- Sc4TiN4 (space group I4/m): r2SCAN+rVV10 heat of formation -1.95 eV per atom
- Ti3Cu4Al2 (space group P63/mcm): r2SCAN meta-GGA heat of formation -0.23 eV per atom
- La2Cu2Ag (space group P4/mbm): r2SCAN meta-GGA heat of formation -0.18 eV per atom
- Hf2Pd3Zn (space group C2/m): r2SCAN meta-GGA heat of formation -0.65 eV per atom
- Ag7Cd4PdGe4S16 (space group P1): r2SCANh heat of formation -0.46 eV per atom
- LaPd2Ga (space group Pna21): r2SCAN meta-GGA heat of formation -0.90 eV per atom
- Hg7Cd8TaSe8S8 (space group P1): r2SCAN+rVV10 heat of formation -0.46 eV per atom
- TbAgSe2 (space group I41md): rev-vdW-DF2 heat of formation -1.18 eV per atom